According to HSE06, GaCuPdIr [No. 216] (at 10 GPa) has a lowest optical phonon frequency at Γ (imaginary shown as negative) of 168.8 cm-1. At the HSE06 level, ZnAu2Pd2 [No. 139] shows a bulk elastic modulus of 150 GPa.